DFT results

compound & space group & theory & ΔH$_f$ [eV/atom] \\
\hline
cubic ErSc$_3$O$_6$ (erbium scandium oxide) & Ia$\bar{3}$ & r²SCAN & -3.87 \\